Simulation summary

1. an SnS-type monolayer of SnSiSSe (Si and Se above, Sn and S below), in a form with the polar displacement along the diagonal, on its own relaxed lattice: r2SCAN+rVV10 (remark: not checked against measurements; the gap closes away from the polar form, so it's sensitive to the k-mesh) energy relative to the polar form 101.99 meV per 4-atom cell